Calculated properties

formula & space group & case & functional & remark & result \\
\hline
indium zinc oxide (amorphous, 1 In per 1 Zn) & - & O atom (bonded to 2 In and 2 Zn; 3.24 Å from the defect) at an O vacancy (charge 0; the missing O was bonded to 2 In and 2 Zn; nearest metals In at 1.4 Å, Zn at 1.7 Å, In at 2.6 Å, Zn at 2.7 Å and Zn at 3.0 Å) & HSE06 on r2SCAN geometries & such values missed their lab check; a learned potential made the glass; it may ionize in a larger cell & ¹⁷O C_Q 2.71 MHz \\
alpha-Al2O3 & R-3c & Hf on Al's site next to Zr on Al's site, in its lowest form at each charge & DFT-r2SCAN & the supercell may bias an open shell's anisotropy; not checked against measurements & dE_f/dε_∥ ((001) biaxial strain, tension positive, charge state +1, E$_F$ = E$_{VBM}$) -573 meV/%; strain sensitivity of the charged-state formation energy at the VBM, q = +1, uniaxial tensile stress along [100], signed per unit tensile strain -202 meV/% \\
adsorbate-free Mo(110) & - & N atom (bonded to H and 2 C, and to Mo of the surface) of intact adsorbed HNEt2, areal coverage of 0.89 per square nanometer & RPBE ΔSCF on r2SCAN+rVV10 geometries & not checked against measurements & core-level N 1s binding-energy shift (relative to N bonded to H and 2 C in gaseous HNEt2, after adding the adsorbate-free surface's work function) -0.11 eV \\
Al$_3$O$_3$N (amorphous) & - & reaction Al-N + H2 → Al-H + H-N of one molecule with one Al-N bond, one representative site: d(Al–N) = 1.85 Å, attacked Al neighbors 2 O + 2 N, leaving N neighbors 4 Al, ∠Al–N–Al = 85°, 107°, 125° from this bond & PBE0-D3(BJ) on r2SCAN+rVV10 geometries & barely checked against measurements; a learned potential made the glass; other bonds change too; probably about 0.2 eV too low, to judge by coupled cluster on molecules; the search is unsure in glasses with a metal; the attacked bond doesn't fully break & saddle-point energy (isolated molecule + pristine glass taken as zero) 2.53 eV \\
amorphous multicomponent oxide with In, Ga and Zn cations in a mole ratio of 2:1:3 & - & Ga atom (bonded to 4 O; 3.31 Å from the defect) at interstitial H (charge -1; as H on metal; nearest metals In at 1.8 Å, Zn at 2.4 Å, Zn at 2.5 Å, In at 2.8 Å and Zn at 3.0 Å) & LAK on r2SCAN geometries & such values missed their lab check; a learned potential made the glass; usually not the lowest form at this charge & ⁷¹Ga quadrupolar coupling constant C_Q -12.5 MHz \\
Al$_3$Pd$_2$ & P-3m1, #164 & unsupported 0.63-nm-thick nanosheet with (11-20) faces, made, 3-atomic-layer-thick film & PBEsol on rescaled r2SCAN geometries & - & N(E$_F$) 0.428 states/(eV atom) \\
reaction Cu(acac)2(g) + 3/2 [AlCl3]2(g) + 5/2 H2(g) → CuAl(s) + 2 Al(acac)Cl2(g) + 5 HCl(g) & - & acac: acetylacetonate & RPBE//rev-vdW-DF2 & this method missed its lab check, putting depositions too far uphill & ΔE$_{rxn}$ (electronic) 0.69 eV; Δ$_r$G at 200 °C, p$_i$ = 1 bar for every gas -0.70 eV; Δ$_r$G at 300 °C, p$_i$ = 1 bar for every gas -0.98 eV; Δ$_r$G at 400 °C, p$_i$ = 1 bar for every gas -1.26 eV \\
clean anatase TiO$_2$(101) surface & - & Si atom (bonded to H and 3 Cl) of intact adsorbed SiHCl3, areal coverage of 0.86 per square nanometer & r2SCAN ΔSCF on r2SCAN+rVV10 geometries & not checked against measurements; at best metastable, as a reacted form is lower & Si 2p3/2 binding energy shift vs. gaseous SiHCl$_3$ (reference Si bonded to H and 3 Cl) -0.61 eV; Si 2p3/2 initial-state CLS relative to the Si bonded to H and 3 Cl in the free SiHCl$_3$ molecule 0.58 eV; final-state (screening) contribution to the Si 2p3/2 binding-energy shift relative to Si bonded to H and 3 Cl in gaseous SiHCl$_3$ -1.19 eV \\
amorphous Ga-Zn oxide (Ga:Zn = 1:1) & - & Zn atom (bonded to 5 O; 2.95 Å from the defect) at interstitial H (charge -1; as a hydroxyl; nearest metals Zn at 2.3 Å, Zn at 2.4 Å, Ga at 2.6 Å, Zn at 2.9 Å and Ga at 2.9 Å) & HSE06 on r2SCAN geometries & such values missed their lab check; a learned potential made the glass; metals trap two of the electrons; includes a lasting rearrangement of the glass & ⁶⁷Zn quadrupole coupling constant (C_Q) -17.6 MHz \\
zinc-blende Ge$_{0.5}$Si$_{0.5}$ & - & Li on the Ge site & DD-RSH-CAM & a further charge may be stable & highest thermodynamically stable charge state 0.00 e \\
amorphous In-Ga-Zn oxide (In:Ga:Zn = 1:2:1) & - & Zn atom (bonded to 4 O at 1.92 to 1.99 Å), defect-free, quenched sample 5 & r2SCAN with semicore states & such values missed their lab check; a learned potential made the glass & ⁶⁷Zn quadrupole coupling constant (C_Q) 18.2 MHz \\
gas-phase oxidative addition NbHCp2 + Si2H6 → NbH(SiH3)2Cp2 & - & - & r2SCAN-D4//ωB97X-D3(BJ) & the same calculation in ωB97M-V missed its lab check on transition metals' reaction enthalpies & 298 K reaction enthalpy -152.9 kJ/mol \\
amorphous In-Ga-Zn oxide (In:Ga:Zn = 1:4:1) & - & O atom (bonded to 1 In and 2 Ga; to 3 Ga without the defect; 2.56 Å from the defect) at interstitial H (charge -1; as H on metal; nearest metals Ga at 1.7 Å, Zn at 1.9 Å, Ga at 2.5 Å, Ga at 2.6 Å and Ga at 3.2 Å) & LAK on r2SCAN geometries & such values missed their lab check; a learned potential made the glass; usually not the lowest form at this charge & ¹⁷O C_Q 4.93 MHz \\
NiSi deposited by thermal ALD on Ni/Si-terminated NiSi(010) (axes b < a < c), Ni(CH$_2$CHCH$_2$)$_2$ then SiH$_3$N(CH$_3$)$_2$ & - & doses: 10 Pa for 2 s then 100 Pa for 10 s, with 5 s purges & a mean-field microkinetic model on optB88-vdW//rev-vdW-DF2 (worse than guessing on published processes) & this model missed its lab check; growth from the precursor alone may be false; the precursor already loosens a ligand as it lands; the model has no sink for the precursor's carbon, so any that stays limits growth; saturation is unsure, as dense layers rebuild the surface; unlimited, CVD-like growth from an endless supply of gas, off the film's composition, with solid C favoured & net growth per cycle of nickel at a deposition temperature of 200 °C 3.7 atoms/nm²; net growth per cycle of silicon at a deposition temperature of 200 °C 7.4 atoms/nm²; net growth per cycle of nickel at a deposition temperature of 300 °C 24 atoms/nm²; net growth per cycle of silicon at a deposition temperature of 300 °C 48 atoms/nm²; net growth per cycle of nickel at a deposition temperature of 400 °C 5200 atoms/nm²; net growth per cycle of silicon at a deposition temperature of 400 °C 10000 atoms/nm² \\
GaN (wurtzite), Mg content 12.5% and Sn content 12.5% of cation sites & - & zero external stress, random alloy modelled by one Ga$_{36}$Mg$_6$Sn$_6$N$_{48}$ SQS, no domain walls & DFT (LDA) & not checked against measurements & e33 piezoelectric coefficient 1.09 C/m2; e31 piezoelectric coefficient -0.53 C/m2; e15 piezoelectric coefficient -0.36 C/m2; effective thin-film piezoelectric coefficient e$_{31}$,f -0.86 C/m2 \\
the reaction Ru(C6H6)(tmm)* → Ru(C6H6)* + tmm* on Ru(0001) precovered with 3.1 tmm per nm² & - & 1.59 nm² cell, tmm: trimethylenemethane & optB88-vdW//rev-vdW-DF2 & the same calculation in rev-vdW-DF2 missed its lab check on clean surfaces' barriers; only an estimate, as no saddle converged & activation energy from the adsorbed reactant 6.61 eV; E$_{TS}$ relative to the gas-phase reactant 5.89 eV \\
interstitial-type H defect near the boundary of non-crystalline La$_2$O$_3$ on non-crystalline SiO$_2$ & - & at a depth of 5.5 Å in amorphous La$_2$O$_3$ from interface 1, bonded to 1 La + 1 O for q = +2 and to 4 La for q = -1 & DFT-HSE06 & one site in one model; the glass itself may hold the carrier; includes a wider rearrangement of the stack; not converged with the cell's size; its depth differs with its charge; this method missed its lab check; includes rebonding & vertical CTL (+2 → +1) referenced to the VBM of a-La$_2$O$_3$ 2.87 eV; structural relaxation energy after vertical charging, q = +2 to q = +1 2.62 eV; mass-weighted distortion ΔQ (+2/+1) 29.3 amu^½ Å \\
monoclinic HfO2 & P21/c & F on O's site next to Sc on Hf's site, charge -1, spin 1/2, on the O site with 3 Hf at a mean 2.08 Å, about C1 symmetry, nucleus: Hf with 7 O at 2.04 to 2.24 Å, 3.54 Å from the atom with the most spin & r2SCAN on HSE06 geometries & - & spin density integrated over the atom's Voronoi cell 0.012 electrons \\
gaseous GeMe2 & - & name: dimethylgermanium & binary-encounter-Bethe (BEB) theory on G0W0 levels//ωB97X-D3(BJ) & this method missed its lab check; a structure keeps a stray imaginary mode & maximum total electron ionization cross section σ$_{max}$ 10.8 Å² \\
gas-phase SiH$_3$N(CH$_3$)$_2$···TiCl$_4$ adduct formed prior to ligand exchange to SiH$_2$ClN(CH$_3$)$_2$ and TiHCl$_3$ & - & spin multiplicity 1 & ωB97M-V//ωB97X-D3(BJ) & not checked against measurements & 298 K enthalpy referenced to the isolated reactants -46.9 kJ/mol \\
gallium zinc oxide (amorphous, 1 Ga per 5 Zn) & - & O atom (bonded to 4 Zn; 3.37 Å from the defect) at an O vacancy (charge +2; the missing O was bonded to 4 Zn; nearest metals Zn at 2.1 Å, Zn at 2.4 Å, Zn at 2.5 Å, Zn at 2.5 Å and Zn at 3.0 Å) & DFT-r2SCAN & not checked against measurements; a learned potential made the glass; without the cell's charged background, about 0.2 eV higher per unit of positive charge; with the core hole its sign may differ & initial-state ΔBE(O 1s) vs. the O mean in the defect-free film 0.26 eV; initial-state O 1s core-level binding energy shift relative to the same atom in the defect-free structure 0.18 eV \\
F-43m GaP host with oxygen incorporated at 1.56% of the phosphorus lattice positions (3.9×10²⁰ cm⁻³) & - & periodically repeated neutral dopants, lattice constants fixed at the undoped r2SCAN values, no SOC & TASK on r2SCAN geometries & not checked against measurements & calculated mean height above the valence band edge of the minority-spin impurity band in the forbidden gap 1.86 eV; calculated lower edge of the minority-spin impurity band in the gap relative to the VBM 1.45 eV; calculated upper edge of the minority-spin impurity band in the gap, measured from the valence band maximum 1.99 eV; percentage occupancy of the spin-down (minority) impurity band in the gap 5 %; O character of the minority-spin in-gap impurity band 8 %; total projected weight on O's neighbors of the in-gap impurity states in the minority spin channel 37 % \\
hexagonal lanthanum sesquioxide & - & Ni on the La site, N↑ − N↓ equivalent to 1 μB at q = -2 and 0 μB at q = -3 & HISS & it has rearranged away from the named sites; a lower electronic state was found; the host also self-traps holes; such values missed their lab check & vertical photoluminescence energy for hole capture at charge -3 4.03 eV \\
4H-carborundum & - & defect pair of a Si antisite on the C site and interstitial O, C_k site, net magnetic moment 1 μB when the charge is +3 and 0 μB when it is +2 & HISS & one charge is never the lowest (negative U) & total mass-weighted distortion ΔQ (+3/+2) 1.38 amu^½ Å; largest atom displacement on changing charge state, +3/+2 0.18 angstrom \\